When C6H16Cl2GeP2 (space group C2/c) is calculated with r2SCAN+rVV10, the elastic constant (C46) is -1.6 GPa.